monoclinic scandium hafnium zirconium nitride Sc$_3$Hf$_2$ZrN$_6$ (C2/m, no. 12), substitutional Bi impurity at the Sc site (site 2 of 2), 1 in 12; DFT (PBEsol); substitution energy E$_{sub}$ 7.83 eV